MgAu2O4 in I41/amd
functional: r2SCAN+U
crystal density: 7.91 g/cm3
E_hull (compound itself excluded from the hull): 69 meV atom⁻¹

Sc4P3Se in Cmmm
functional: r2SCAN meta-GGA
rigidity modulus: 71 GPa
Young's modulus: 172 GPa

Ag2SiP2 in I-42d
functional: HSE06 hybrid DFT
V/N: 18 A^3/atom

Sc4BS3 in R-3m, spin-orbit: if heavy
functional: isotropic Eliashberg theory in r2SCAN
isotropic Eliashberg Tc (r2SCAN, SOC-corrected where applicable): 12.9 K

Mg4V2O9 in P-3c1
functional: Boltzmann equation in r2SCAN+U
off-diagonal share of the phonon thermal conductivity at 300 K in an r2SCAN+U BTE calculation: 16.53 %
κ_lat anisotropy ratio (max/min) at 300 K from BTE calculations using r2SCAN with a Hubbard U correction: 1.10
lowest directional κL at 300 K (r2SCAN+U, phonon BTE): 5.15 W m-1 K-1
mean fractional linewidth ⟨Γ/ω⟩ at T = 300 K from the r2SCAN+U phonon Boltzmann equation: 2.60 %
r2SCAN+U direction-averaged lattice thermal conductivity κL at 300 K: 5.30 W m-1 K-1

Ca2TiO4 in P4_122
functional: r2SCAN meta-GGA
a-axis lattice thermal conductivity at 300 K (r2SCAN, phonon BTE): 5.41 W m-1 K-1
r2SCAN lattice thermal conductivity κL in the b direction at 300 K from the phonon Boltzmann equation: 5.41 W m-1 K-1
lattice thermal conductivity along [001] at 300 K obtained by solving the BTE with r2SCAN force constants: 5.59 W m-1 K-1
cutoff MFP giving half of the total lattice thermal conductivity at 300 K by the BTE with the r2SCAN meta-GGA: 43.5 nm
average LTC at 300 K excluding isotope scattering, from r2SCAN Boltzmann transport calculations: 5.50 W m-1 K-1
fractional four-phonon contribution to the inverse lifetime of heat-carrying phonons at 300 K from Boltzmann transport theory at the r2SCAN level: 4.2 %

wallisite TlPbCuAs2S5
functional: r2SCAN+rVV10
V/N: 23 A^3/atom

SiSe in Cmc2_1
functional: AMSET without the carriers' screening of phonons (r2SCAN's bands fitted to HSE06's, with spin-orbit coupling)
p-type carrier mobility at 600 K computed with AMSET: 17 cm2/V·s
peak thermoelectric power factor (PF) for holes calculated with AMSET at 600 K: 9.3 μW/(cm K²)
p-type Seebeck coefficient S (10¹⁹ cm⁻³, 600 K, AMSET): 398 μV/K
dimensionless figure of merit at 600 K, optimized over hole concentration, for an assumed phonon thermal conductivity: 0.43
μh (AMSET, 600 K, second-best axis): 8 cm2/V·s
polar optical phonon scattering rate of holes in the pure crystal at 600 K: 143.9 per ps

LaZrSbO6 in P312
functional: r2SCAN meta-GGA
static dielectric constant: 18

(10-1) Ba2VS4 surface in P2_1/m
functional: r2SCAN+rVV10
ionization potential (IP): 3.0 eV

In3SbTe2 in Immm
functional: r2SCAN+rVV10
V/N: 29 A^3/atom

Nb2Te in P4/nmm
functional: isotropic Eliashberg theory in PBEsol, with spin-orbit coupling
superconducting transition temperature from isotropic Eliashberg theory including spin-orbit coupling: 9.9 K